Relaxed structures from a DFT study of the aqueous cleavage of the Si-N bond of SiF3-NHSiH3 (a cluster model of silicon nitride) by HF2⁻; 6 further explicit waters

They can include metastable forms and fragments. Learned potentials proposed many of the starting structures.

The reactants' complex (5 F, 17 H, 1 N, 6 O and 2 Si atoms, charge -1, singlet), relaxed in B3LYP-D4 in a continuum of water:
31
pbc="F F F"
F 0.844 3.155 2.767
Si 1.652 2.002 2.022
F 3.169 2.49 2.095
F 1.577 0.709 2.946
N 1.037 1.703 0.502
Si 0.625 2.85 -0.758
F -1.29 -3.695 0.477
F 1.553 -0.924 -0.258
O 3.963 -0.479 0.711
O -2.542 -0.277 -1.365
O 0.087 -0.356 -2.431
O -3.14 -2.914 -1.237
O -1.727 0.341 1.163
O -0.167 -1.819 1.332
H 1.206 0.728 0.171
H -0.764 2.634 -1.22
H 0.749 4.201 -0.162
H 1.552 2.715 -1.905
H 0.561 -1.514 0.688
H 3.077 -0.673 0.314
H 4.284 0.293 0.223
H -2.823 -1.231 -1.366
H -3.255 0.214 -1.801
H -0.827 -0.286 -2.087
H 0.634 -0.59 -1.647
H -2.446 -3.252 -0.614
H -2.964 -3.363 -2.078
H -0.995 0.966 1.014
H -2.095 0.181 0.257
H -0.725 -2.76 0.895
H -0.809 -1.049 1.352

The products' complex (5 F, 17 H, 1 N, 6 O and 2 Si atoms, charge -1, singlet), relaxed in B3LYP-D4 in a continuum of water:
31
pbc="F F F"
F 1.29 -1.63 2.382
Si 1.592 -0.019 2.197
F 3.106 -0.423 1.522
F 2.373 0.742 3.419
N -1.618 0.618 0.286
Si -2.746 0.597 1.699
F 0.114 0.311 2.961
F 2.147 0.754 -1.448
O 0.643 -2.947 -0.157
O 2.927 -1.685 -1.016
O -1.8 2.636 -1.694
O -1.579 -1.771 -1.202
O 0.158 1.282 -2.988
O 1.086 0.789 0.858
H -1.675 -0.267 -0.279
H -2.446 1.777 2.529
H -4.104 0.681 1.122
H -2.548 -0.679 2.407
H -0.606 0.708 0.564
H 0.689 -2.714 0.786
H 1.452 -2.522 -0.541
H 2.628 -0.776 -1.295
H 3.249 -1.518 -0.113
H -1.453 3.48 -1.369
H -1.051 2.225 -2.202
H -2.319 -2.369 -1.018
H -0.78 -2.226 -0.827
H 0.952 1.086 -2.406
H 0.519 1.689 -3.789
H 1.597 0.766 -0.009
H -1.794 1.407 -0.381

An intermediate (5 F, 17 H, 1 N, 6 O and 2 Si atoms, charge -1, singlet), relaxed in B3LYP-D4 in a continuum of water:
31
pbc="F F F"
F -1.567 -2.589 2.488
Si -1.542 -1.469 1.232
F -1.207 -2.668 0.095
F -3.213 -1.624 0.992
N -1.492 -0.169 -0.221
Si -3.03 0.22 -1.06
F 1.966 -1.858 -0.241
F -1.755 -0.179 2.299
O 3.253 0.347 0.296
O 0.611 -0.791 -2.177
O 1.318 1.032 2.17
O 0.265 -1.255 1.446
O 1.67 1.711 -1.572
O -0.151 2.435 0.311
H -1.093 0.72 0.126
H -2.692 1.212 -2.109
H -3.563 -0.999 -1.697
H -3.971 0.827 -0.101
H 0.489 2.287 -0.435
H 2.87 -0.55 0.085
H 4.213 0.23 0.353
H 1.264 0.896 -1.945
H 0.593 -1.325 -2.984
H 0.603 -0.371 1.797
H 2.129 0.89 1.631
H 0.933 -1.566 0.725
H 1.17 -1.291 -1.519
H 2.351 1.353 -0.959
H -0.81 -0.487 -0.935
H -0.395 3.372 0.281
H 0.783 1.658 1.629

An intermediate (5 F, 17 H, 1 N, 6 O and 2 Si atoms, charge -1, singlet), relaxed in B3LYP-D4 in a continuum of water:
31
pbc="F F F"
F 0.15 3.002 -2.208
Si -0.219 1.929 -0.965
F -0.784 3.185 0.026
F 0.287 0.597 -1.902
N -0.551 0.672 0.51
Si -1.199 1.319 2.057
F 1.358 2.101 -0.319
F -2.714 -0.405 -2.417
O 0.303 -2.857 0.288
O 2.997 -0.004 0.5
O 1.907 -1.533 -1.581
O 1.48 -1.359 2.355
O -1.86 1.644 -1.564
O -2.218 -1.748 -0.033
H -1.192 -0.079 0.196
H -2.513 1.933 1.792
H -1.37 0.164 2.967
H -0.225 2.265 2.631
H 0.325 0.174 0.703
H 0.858 -2.512 -0.445
H 0.665 -2.399 1.081
H 2.516 0.818 0.277
H 2.79 -0.598 -0.254
H 1.329 -0.782 -1.835
H 2.307 -1.855 -2.403
H 2.098 -0.854 1.769
H 2.051 -1.86 2.956
H -2.544 2.208 -1.177
H -2.337 0.503 -2.044
H -2.356 -1.467 -0.958
H -1.339 -2.197 -0.003

An intermediate (5 F, 17 H, 1 N, 6 O and 2 Si atoms, charge -1, singlet), relaxed in B3LYP-D4 in a continuum of water:
31
pbc="F F F"
F -0.392 2.794 1.861
Si -0.242 1.12 1.768
F 1.216 1.149 2.625
F -1.134 0.904 3.195
N -0.005 -0.828 1.663
Si -1.049 -1.847 2.716
F -2.272 -0.044 -1.286
F 1.735 -1.385 -2.356
O -0.123 2.323 -1.968
O -1.707 0.974 0.796
O 0.7 1.269 0.234
O 2.757 -0.1 -0.424
O -0.389 -2.034 -0.958
O 0.561 0.434 -3.754
H 0.978 -1.027 1.886
H -0.643 -1.665 4.122
H -0.811 -3.252 2.311
H -2.46 -1.496 2.477
H 0.408 -1.812 -1.509
H 0.398 3.112 -2.181
H 0.116 1.651 -2.666
H -2.518 1.161 1.289
H -2.007 0.402 -0.385
H 1.535 0.719 0.021
H 0.334 1.701 -0.61
H 2.402 -0.65 -1.193
H 3.012 -0.737 0.26
H -0.119 -1.167 0.684
H -1.075 -1.394 -1.233
H -0.218 0.018 -4.152
H 1.014 -0.295 -3.234

An intermediate (5 F, 17 H, 1 N, 6 O and 2 Si atoms, charge -1, singlet), relaxed in B3LYP-D4 in a continuum of water:
31
pbc="F F F"
F 0.295 2.149 -0.837
Si -1.079 1.928 0.208
F -1.661 3.367 -0.337
F -2.439 1.761 1.228
N 0.003 1.889 1.573
Si 1.647 2.458 1.593
F -3.248 -1.264 0.264
F -1.516 -2.53 1.096
O 1.886 0.18 -1.831
O -1.508 0.586 -0.687
O 0.5 -0.974 1.935
O 1.93 -1.673 -0.052
O 0.032 -3.075 -1.034
O -0.501 -0.92 -2.673
H 1.432 0.954 -1.433
H 2.555 1.547 0.857
H 2.072 2.487 3.017
H 1.813 3.826 1.039
H -0.261 -2.42 -1.711
H 1.978 -0.888 -0.719
H 1.173 -0.227 -2.374
H -2.245 0.05 -0.323
H -0.916 -0.31 -2.006
H -0.306 -1.496 1.699
H 0.257 -0.025 1.818
H 1.243 -2.321 -0.475
H 1.427 -1.33 0.787
H -0.469 1.942 2.476
H -0.599 -2.958 -0.282
H -1.035 -0.848 -3.478
H -2.461 -1.865 0.661

An intermediate (5 F, 17 H, 1 N, 6 O and 2 Si atoms, charge -1, singlet), relaxed in B3LYP-D4 in a continuum of water:
31
pbc="F F F"
F 1.509 -2.186 0.898
Si -0.06 -1.701 1.277
F 0.07 -2.358 2.764
F -0.662 -2.674 0.113
N -1.901 -1.252 1.726
Si -2.155 0.188 2.789
F 2.367 3.091 -0.89
F 2.375 2.489 -3.093
O 2.618 0.825 0.504
O 1.113 0.108 -2.991
O 0.21 -0.104 1.02
O 2.909 -1.221 -1.377
O -3.249 -0.606 -0.754
O -0.983 0.873 -1.272
H 0.342 0.343 -2.427
H -2.186 1.38 1.923
H -3.459 0.001 3.463
H -1.066 0.242 3.781
H -2.345 -2.082 2.139
H 2.889 0.172 -0.183
H 2.525 1.679 0.017
H -4.008 -0.026 -0.593
H 1.59 0.963 -3.102
H 1.148 0.224 0.846
H 2.229 -0.813 -1.972
H 2.375 2.801 -2
H -2.427 -1.089 0.838
H -2.52 -0.002 -1.033
H 2.401 -1.749 -0.736
H -0.57 0.647 -0.406
H -1.081 1.838 -1.268

An intermediate (5 F, 17 H, 1 N, 6 O and 2 Si atoms, charge -1, singlet), relaxed in B3LYP-D4 in a continuum of water:
31
pbc="F F F"
F -0.026 2.227 -1.022
Si -1.209 1.817 0.122
F -2.142 3.064 -0.387
F -2.438 1.29 1.15
N -0.081 2 1.415
Si 1.5 2.721 1.308
F -2.548 -1.685 0.038
F -2.002 -2.021 2.286
O 2.47 -0.379 -1.623
O -1.425 0.347 -0.765
O 0.519 -0.856 2.201
O 1.613 -2.28 0.107
O -0.627 -2.951 -1.461
O 0.025 -0.453 -2.683
H 2.604 0.441 -1.122
H 2.426 1.882 0.509
H 2.024 2.809 2.695
H 1.491 4.086 0.725
H -0.447 -2.216 -2.081
H 2.23 -1.062 -0.938
H 0.976 -0.35 -2.391
H -1.948 -0.471 -0.404
H -0.83 0.084 -1.569
H -0.369 -1.251 2.319
H 0.345 0.058 1.898
H 0.828 -2.59 -0.403
H 1.232 -1.777 0.868
H -0.492 1.995 2.349
H -1.368 -2.611 -0.915
H -0.066 0.013 -3.529
H -2.263 -1.883 1.305

The reactants' complex (5 F, 17 H, 1 N, 6 O and 2 Si atoms, charge -1, singlet), relaxed in B3LYP-D4 in a continuum of water:
31
pbc="F F F"
F 0.922 1.343 -2.888
Si -0.043 0.081 -3.049
F 0.932 -1.166 -2.849
F -0.472 0.034 -4.583
N -1.366 0.124 -2.051
Si -3.057 -0.16 -2.374
F -0.805 0.587 0.631
F 3.87 -0.753 2.028
O 2.731 -0.366 -0.022
O 1.385 1.96 0.137
O 1.58 -1.801 3.1
O -0.164 0.438 3.267
O -3.139 1.828 0.825
O 0.479 -1.765 0.499
H -1.153 0.323 -1.05
H -3.612 -1.036 -1.317
H -3.167 -0.817 -3.697
H -3.828 1.108 -2.396
H 3.383 -0.557 1.099
H 1.933 -0.959 0.057
H 2.333 0.55 -0.002
H 0.517 1.512 0.315
H 1.288 2.356 -0.742
H 2.48 -1.493 2.853
H 1.705 -2.478 3.782
H -0.423 0.515 2.322
H 0.437 -0.335 3.287
H -2.258 1.383 0.757
H -3.161 2.443 0.078
H 0.747 -1.946 1.424
H -0.076 -0.951 0.559
